DFT results

* MnIrBi3 (Cmmm, #65): MACE-MPA-0 (machine-learned potential) (remark: doubtful: it relaxed to a cell whose proportions differ from the given one's by over 8%) softest optical mode frequency at q = 0 (negative if unstable) 21.22 cm^-1
* Pd6TlSb (P4/mmm, #123): WC (remark: doubtful: it includes the strain energy of another functional's geometry) E_form -0.3 eV atom⁻¹
* Y2FeC2 (C2/m, #12), ε_biax = -1.5% in the (001) plane: PET-OMat-S (machine-learned potential) E_strain 5.157 meV per atom, avg. in-plane stress (+ = tension) -3.677 GPa
* Li2SrCrO4 (I-42m): HSE06 calculated Eg 3.8 eV
* WPt2Al4 (R-3m): optB88-vdW (remark: doubtful: it includes the strain energy of another functional's geometry) E_form -0.6 eV atom⁻¹
* PbSnTeSe (Pmm2, #25), -1.5% [100] uniaxial strain, lateral dimensions fixed: r2SCAN E_strain 1.704 meV per atom, applied uniaxial stress (σ > 0 for tension) -1.143 GPa
* K2TiN2 (P-3m1, #164), ε_biax = -2.4% in the (0001) plane: HSE06 calculated Eg 0.0 eV
* HfZrI4Cl2 (C2, #5), (001) biaxial strain, ε∥ = +2%, ε⊥ = 0: LDA E_strain 1.485 meV per atom, avg. in-plane stress (+ = tension) 0.444 GPa